Computed values

According to r²SCAN+rVV10 on rescaled r²SCAN geometries, C hopping between interstitial positions in IrSi (iridium monosilicide) (space group Pnma, No. 62) (remark: not checked against measurements) has an activation energy for migration in the (100) plane neglecting zero-point energy of 1.60 eV and an Em in the (100) plane (incl. r2SCAN ZPE) of 1.58 eV. According to HSE06 ΔSCF, an In atom (bonded to 5 O at 2.05 to 2.20 Å; 3.5 Å from the defect's centre; 6.6 Å into the amorphous In3GaZn2O8 from the interface) at an O vacancy with added 2 H (charge +4; 5.7 Å into the amorphous In3GaZn2O8 from the interface) in a stack of non-crystalline Al₂O₃ layer over a non-crystalline In₃GaZn₂O₈ underlayer (remark: atoms' shifts narrowly missed their lab check; one small model of the interface; includes a wider rearrangement of the stack; the passivant doesn't stay bonded at the defect; the defect has rebonded away from its first site) has a XPS binding-energy shift of In 3d from the same atom's defect-free value of 1.67 eV. At the RPBE//r²SCAN+rVV10 level, the removal of one surface atom as TiBr4(g) on initially bare TiN(100), after adsorbing 5.6 Br per nm² (0.71 nm² cell) (remark: not checked against measurements; an upper bound) shows a lowest-energy removal cost among the sites examined, any ligands taken off the surface of 3.00 eV. At the PBEsol level, the 180° polarization domain wall on (213̄0) in wurtzite-structure ZnS (IDB*-type boundary kinked every 2½ cells, advancing by displacement of its kinks, biaxially strained by -2% in the plane normal to the polar axis) (remark: not checked against measurements) shows a domain wall energy per unit area of 208.7 mJ/m², a domain-wall motion barrier per unit wall area of 105.9 mJ/m² and a polarization change across the domain wall of 136.3 μC/cm². According to HSE06 on r²SCAN+rVV10 geometries, zincblende AlN with 8.33% In cation substitution (cell and ions relaxed to zero stress, single Al₄₄In₄N₄₈ SQS cell) (remark: not checked against measurements) has a relative energy with respect to the wurtzite phase of 44.4 meV per formula unit. According to LAK on r²SCAN geometries, an O atom (neighbours Zn at 1.98 Å (which has 4 O), Zn at 1.99 Å (4 O), Zn at 2.03 Å (5 O), In at 2.08 Å (4 O); 1.53 Å from the defect) at an O vacancy (charge +1; the missing O was bonded to 1 In, 1 Ga and 2 Zn; nearest metals Ga at 1.8 Å, In at 2.0 Å, Zn at 2.1 Å, Zn at 2.1 Å and Zn at 3.5 Å) in amorphous oxide with a metal composition of In:Ga:Zn = 1:3:6 (remark: a learned potential made the glass; this form is never the stable one in HSE06) has a local s spin magnetization inside the PAW sphere of 0.008 electrons and an α minus β p-electron population in the atom's PAW sphere of 0.056 electrons. At the r²SCAN+rVV10 level, TiCl4 adsorbed on a full inhibitor layer of butanethiol (bound by BuSH + OH* → C4H9S* + H2O; 2.7 per nm²), less one molecule per cell, on amorphous TiO₂ surface with an OH density of 4.1 nm⁻² (in-plane cell area 1.46 nm²) (remark: not checked against measurements; one patch of a glass that a learned potential made) shows a non-dissociative adsorption energy (negative if bound) of -1.53 eV. At the LAK on r²SCAN geometries level, an In atom (bonded to 5 O; 2.78 Å from the defect) at interstitial H (charge -1; as a hydroxyl; nearest metals Zn at 2.3 Å, In at 2.6 Å, In at 2.7 Å, In at 2.8 Å and Ga at 2.9 Å) in reduced-density amorphous InGaZnO₄ (ρ = 4.75 g cm⁻³) (remark: such values missed their lab check, which had only other elements; a learned potential made the glass; metals trap two of the electrons, and in HSE06 such forms are almost never as stable as charge +1; includes a lasting rearrangement of the glass; the sign means little, as η is near 1) shows a ¹¹⁵In quadrupolar coupling constant C_Q of -82 MHz.